Simulation summary

Q: What does rev-vdW-DF2 give for HCOOH on CO-precovered Rh(211) (9.4 CO/nm²) (simulation cell of 1.07 nm² in the surface plane)?
A: The d(O_ads–Rh_surf), shortest is 2.22 Å, the length of the longest O-C bond within the adsorbed species is 1.31 Å, the C–H bond length in the adsorbate is 1.10 Å and the O–H bond length in the adsorbate is 0.99 Å.